monoclinic NiZr2Ge2 (C2/m), (001) facet, 8.5 Å film / DFT (PBEsol) / density of states within about 0.2 eV of the Fermi energy: 0.996 states/eV per atom
hexagonal ZnTi6Te2 (P-62m), (10-10) facet, 12.2 Å film / DFT (r2SCAN) / density of states within about 0.2 eV of the Fermi energy: 1.196 states/eV per atom
trigonal Ir3Si2 (P-3m1), (11-20) facet, 4.0 Å film / DFT-LDA / density of states within about 0.2 eV of the Fermi energy: 1.019 states/eV per atom
trigonal In2Hf4BN (P-3m1) / HISS / density of states within about 0.2 eV of the Fermi energy: 0.273 states/eV per atom
hexagonal NiLaSb (P6_3/mmc), (11-20) facet, 10.9 Å film / r2SCAN+rVV10 / density of states within about 0.2 eV of the Fermi energy: 0.205 states/eV per atom
GaAgScLa, (110)-oriented film, about 13 Å thick, with Sn for the outermost Ga / MS-PBEl / density of states within about 0.2 eV of the Fermi energy: 0.877 states/eV per atom
La2ScAg (P4mm) / DFT (r2SCAN) / density of states within about 0.2 eV of the Fermi energy: 1.373 states/eV per atom / mean Fermi velocity ⟨vF⟩: 2.808 10⁵ m/s
ZrYAs, (100)-oriented film, about 8 Å thick (on the ordered crystal's own axes) / HISS / density of states within about 0.2 eV of the Fermi energy: 0.849 states/eV per atom
CoPt5, (110) film, about 8 Å thick ({100} on the underlying cubic axes) / DFT (PBEsol) / density of states within about 0.2 eV of the Fermi energy: 1.350 states/eV per atom / spin polarization near the Fermi level: -12.67 % / largest local spin magnetic moment μ_spin: 2.080 μB
tetragonal Zn2Pd2Ca (I4/mmm), (100) facet, 6.1 Å film / DFT (PBEsol) (remark: doubtful) / density of states within about 0.2 eV of the Fermi energy: 0.385 states/eV per atom
orthorhombic Pd3Ta (Pmmn) / HISS / density of states within about 0.2 eV of the Fermi energy: 0.349 states/eV per atom
Ag (Fm-3m), (311) surface, 7.3 Å film / DFT-LDA / density of states within about 0.2 eV of the Fermi energy: 0.268 states/eV per atom